First-principles data

Q: What does PBEsol give for the solute Co on the (111) surface of Ir (Fm-3m) (unreconstructed, with the B step (close-packed, with a triangular microfacet), on the vicinal (332) surface with terraces 12.5 Å wide, one Co per 8.1 Å of step, with Co in place of a top-layer Ir atom at the step's foot)?
A: The height h above the ideal (unrelaxed) step edge is -2.21 angstrom, the lateral offset from the unrelaxed step edge toward the lower terrace is 0.82 angstrom and the minimum Co-Ir distance is 2.61 angstrom.